{"compound": "wurtzite ZnO", "system": "S_{O}, charge +1, spin 1/2, about C1 symmetry, nucleus: Zn with 3 O at 1.93 to 1.94 Å and 1 S at 2.28 Å, 2.28 Å from the atom with the most spin, the lower in isotropic coupling's size of 2 such", "method": "r2SCAN on HSE06 geometries", "remark": "this charge is never the stable one; not fully relaxed; probably depends on the cell's size; sensitive to the k-mesh; the isotropic part lacks core polarization", "a_iso(⁶⁷Zn) [MHz]": -9.23, "⁶⁷Zn anisotropic hyperfine constant b (A∥ = a + 2b) [MHz]": 1.73}
{"compound": "zinc-blende SiGe", "system": "Zn_{Si}, an ordered alloy, charge -1, spin 1/2, about Cs symmetry, nucleus: Zn with 4 Ge at 2.38 to 2.50 Å, part of the defect, 2.5 Å from the atom with the most spin", "method": "hybrid DFT (HSE06)", "remark": "probably depends on the cell's size; the isotropic part lacks core polarization", "a_iso(⁶⁷Zn) [MHz]": -12.0, "⁶⁷Zn anisotropic hyperfine constant b (A∥ = a + 2b) [MHz]": 7.79}
{"compound": "diamond cubic Si", "space_group": "Fd-3m", "system": "Pt_{Si}–Zn_{Si}, charge -1, spin 1/2, about Cs symmetry, nucleus: Zn with 3 Si at 2.35 to 2.37 Å and 1 Pt at 2.54 Å, part of the defect, 2.54 Å from the atom with the most spin", "method": "r2SCAN on HSE06 geometries", "remark": "sensitive to the k-mesh; rough, as it's sensitive to the k-mesh; the isotropic part lacks core polarization", "a_iso(⁶⁷Zn) [MHz]": -9.53, "⁶⁷Zn anisotropic hyperfine constant b (A∥ = a + 2b) [MHz]": 2.10}
{"compound": "InGaZnO4", "space_group": "P2/m", "system": "Li_{Zn}–Mg_{Zn}, Ga and Zn ordered in rows, charge +1, spin 1, about Cs symmetry, nucleus: Zn with 4 O at 1.96 to 2.04 Å, 2.04 Å from the atom with the most spin, mean of 2 alike", "method": "PBEsol on HSE06 geometries", "remark": "the isotropic part lacks core polarization", "a_iso(⁶⁷Zn) [MHz]": -7.02, "⁶⁷Zn anisotropic hyperfine constant b (A∥ = a + 2b) [MHz]": -0.72}
{"compound": "α-Al2O3", "space_group": "R-3c", "system": "Zn_{Al}–V_{Al}, charge -2, spin 1, about C1 symmetry, nucleus: Zn with 6 O at 1.93 to 2.20 Å, part of the defect, 3.75 Å from the atom with the most spin", "method": "r2SCAN on HSE06 geometries", "remark": "the isotropic part lacks core polarization", "a_iso(⁶⁷Zn) [MHz]": -13.4, "⁶⁷Zn anisotropic hyperfine constant b (A∥ = a + 2b) [MHz]": 3.07}
{"compound": "wurtzite AlN", "space_group": "P63mc", "system": "O_{N}–Zn_{Al}, charge +1, spin 1/2, about Cs symmetry, nucleus: Zn with 3 N at 1.92 to 2.13 Å and 1 O at 2.15 Å, part of the defect, 2.13 Å from the atom with the most spin", "method": "DD-PBE0 on HSE06 geometries", "remark": "the isotropic part lacks core polarization", "a_iso(⁶⁷Zn) [MHz]": -78.2, "⁶⁷Zn anisotropic hyperfine constant b (A∥ = a + 2b) [MHz]": 9.43}
{"compound": "rutile SnO2", "space_group": "P42/mnm", "system": "Zn_{Sn}–Zn_{Sn}, charge -3, spin 1/2, about Cs symmetry, nucleus: Zn with 6 O at 2.01 to 2.15 Å, part of the defect, 2.15 Å from the atom with the most spin", "method": "PBEsol on HSE06 geometries", "remark": "a mean over unlike nuclei or directions; another electronic state than HSE06's; the isotropic part lacks core polarization", "a_iso(⁶⁷Zn) [MHz]": -13.7, "⁶⁷Zn anisotropic hyperfine constant b (A∥ = a + 2b) [MHz]": -2.00}
{"compound": "hexagonal La2O3", "space_group": "P-3m1", "system": "Zn on La's site, charge +2, spin 3/2, about C3v symmetry, nucleus: Zn with 4 O at 2.00 to 2.06 Å, part of the defect, 3.36 Å from the atom with the most spin", "method": "r2SCAN on HSE06 geometries", "remark": "a lower, rearranged state exists; the ground state is unsure; the isotropic part lacks core polarization", "a_iso(⁶⁷Zn) [MHz]": -2.10, "⁶⁷Zn anisotropic hyperfine constant b (A∥ = a + 2b) [MHz]": 0.06}